Within DFT-PBEsol, TaNbP2 [Pc] (+2% biaxial strain in the (001) plane, other dimensions held) is found to have a mean nearest-neighbour distance of 2.540 Å, a d_min(Ta–first shell) of 2.542 Å and a maximum distance from Ta to its first-shell neighbors of 2.563 Å.

potassium hexachlorostannate (K2SnCl6) [P4/mnc, tetragonal] (constrained to the K2SnBr6 lattice) was studied in DFT-PBE, where its mean nearest-neighbour distance equals 2.689 Å and its average distance from the Cl site to the atoms in its nearest-neighbour shell equals 2.484 Å.

Within rev-vdW-DF2, InGaSe2 [P3m1] (+3% uniaxial strain along [11-20], other dimensions held) is found to have a mean nearest-neighbour distance of 2.581 Å, a d_min(In–first shell) of 2.641 Å and a maximum distance from In to its first-shell neighbors of 2.806 Å.

Within DFT-PBEsol, TaNbO5 [Pmm2, orthorhombic] (shear strain of +2.4% between the [100] and [010] directions) is found to have a mean nearest-neighbour distance of 1.885 Å, a d_min(Nb–first shell) of 1.800 Å and a maximum distance from Nb to its first-shell neighbors of 2.196 Å.

Within DFT-PBE, TiNbCN [R3m, rhombohedral] (constrained to the CrNbCN lattice) is found to have a mean nearest-neighbour distance of 2.139 Å and a ⟨d_NN⟩ (Ti site, 6-fold coordination) of 2.136 Å.

Sn3S5Se [Cm, monoclinic] (shear strain of +2.25% between the [100] and [010] directions) was studied in PBE+D3(BJ), where its mean nearest-neighbour distance equals 2.586 Å, its d_min(Sn–first shell) equals 2.564 Å and its maximum distance from Sn to its first-shell neighbors equals 2.705 Å.

Within DFT-PBE, TiVO3 [R-3, rhombohedral] ((11-20) in-plane biaxial strain of +2%, no out-of-plane cell relaxation) is found to have a mean nearest-neighbour distance of 1.971 Å, a d_min(V–first shell) of 2.077 Å and a maximum distance from V to its first-shell neighbors of 2.119 Å.

Within DFT-PBE, an atomically thin sheet of molybdenum disulfide (MoS2) (uniaxially strained in-plane by +1.6%, normal to a shortest lattice vector) is found to have a mean nearest-neighbour distance of 2.413 Å, a vertical distance between the top and bottom atoms of 3.114 Å, a d_min(Mo–first shell) of 2.413 Å, a maximum distance from Mo to its first-shell neighbors of 2.427 Å and a transverse in-plane strain ε_trans of -0.376 %.

W2Mo3 [C2/m, monoclinic] (uniaxial strain ∥ [001]: +2%, transverse dimensions constant) was studied in DFT-r2SCAN, where its mean nearest-neighbour distance equals 2.743 Å, its d_min(Mo–first shell) equals 2.742 Å and its maximum distance from Mo to its first-shell neighbors equals 2.796 Å.

Within DFT-PBEsol, vanadium disilicide (VSi2) [I4/mmm, tetragonal] (constrained to the MoSi2 lattice) is found to have a mean nearest-neighbour distance of 2.577 Å and a ⟨d_NN⟩ (V site, 10-fold coordination) of 2.601 Å.

double perovskite BYNO (shear strain of +5.4% between the [110] and [001] directions) was studied in DFT-PBEsol (remark: doubtful), where its mean nearest-neighbour distance equals 2.191 Å, its d_min(Ba–first shell) equals 2.887 Å and its maximum distance from Ba to its first-shell neighbors equals 3.087 Å.

Within DFT-r2SCAN, TiGeN2O [Cc, monoclinic] (shear strain of +0.75% between the [001] and [100] directions) is found to have a mean nearest-neighbour distance of 1.801 Å, a d_min(O–first shell) of 1.766 Å and a maximum distance from O to its first-shell neighbors of 1.807 Å.

An atomically thin sheet of NbWReS6 (in-plane uniaxial ε = +1%, ⊥ shortest lattice translation, other dimensions kept constant) was studied in DFT-PBE, where its mean nearest-neighbour distance equals 2.417 Å, its vertical distance between the top and bottom atoms equals 3.200 Å, its d_min(Nb–first shell) equals 2.464 Å and its maximum distance from Nb to its first-shell neighbors equals 2.468 Å.

An atomically thin sheet of MoReS4 (biaxial in-plane strain ε = +1%) was studied in DFT (LDA), where its mean nearest-neighbour distance equals 2.367 Å, its vertical distance between the top and bottom atoms equals 3.250 Å, its d_min(Mo–first shell) equals 2.379 Å and its maximum distance from Mo to its first-shell neighbors equals 2.431 Å.

Within DFT-PBE, NaCl-type neodymium monosulfide (uniaxial strain ∥ [001]: +2.4%, transverse dimensions constant) is found to have a mean nearest-neighbour distance of 2.892 Å, a d_min(Nd–first shell) of 2.892 Å and a maximum distance from Nd to its first-shell neighbors of 2.961 Å.

VPtSe4 [C2/m] (-2.4% biaxial strain in the (100) plane, other dimensions held) was studied in PBE+D3(BJ), where its mean nearest-neighbour distance equals 2.487 Å, its d_min(V–first shell) equals 2.481 Å and its maximum distance from V to its first-shell neighbors equals 2.487 Å.

HfTiBN [R3m, rhombohedral] ((0001) in-plane biaxial strain of +1%, no out-of-plane cell relaxation) was studied in DFT-PBE, where its mean nearest-neighbour distance equals 2.257 Å, its d_min(Ti–first shell) equals 2.246 Å and its maximum distance from Ti to its first-shell neighbors equals 2.260 Å.

Na2MgSn [P63/mmc, hexagonal] (uniaxial strain ∥ [0001]: +2%, transverse dimensions constant) was studied in DFT-PBEsol, where its mean nearest-neighbour distance equals 3.111 Å, its d_min(Mg–first shell) equals 2.898 Å and its maximum distance from Mg to its first-shell neighbors equals 2.898 Å.

Within PBE+D3(BJ), TiSSe [P3m1] (on the lattice of HfSSe) is found to have a mean nearest-neighbour distance of 2.509 Å and a ⟨d_NN⟩ (Ti site, 6-fold coordination) of 2.537 Å.

Within DFT-PBEsol, sodium bromide (NaBr) [Fm-3m, cubic] (constrained to the NaCl lattice) is found to have a mean nearest-neighbour distance of 2.797 Å and a ⟨d_NN⟩ (Br site, 6-fold coordination) of 2.797 Å.

WMo3S3Se5 [P3m1] (+3% biaxial strain in the (0001) plane, other dimensions held) was studied in PBE+D3(BJ), where its mean nearest-neighbour distance equals 2.490 Å, its d_min(Se–first shell) equals 2.537 Å and its maximum distance from Se to its first-shell neighbors equals 2.555 Å.

Within DFT-PBEsol, MnCo7 [P4/mmm] (+2.4% biaxial strain in the (001) plane, other dimensions held) is found to have a mean nearest-neighbour distance of 2.469 Å, a d_min(Co–first shell) of 2.456 Å and a maximum distance from Co to its first-shell neighbors of 2.511 Å.

HfZrTi2Se8 [Pmm2, orthorhombic] (shear strain of +5.4% between the [100] and [010] directions) was studied in PBE+D3(BJ), where its mean nearest-neighbour distance equals 2.538 Å, its d_min(Zr–first shell) equals 2.545 Å and its maximum distance from Zr to its first-shell neighbors equals 2.789 Å.

VC2 [P6/mmm, hexagonal] (constrained to the VB2 lattice) was studied in DFT-PBE, where its mean nearest-neighbour distance equals 1.922 Å and its ⟨d_NN⟩ (C site, 3-fold coordination) equals 1.731 Å.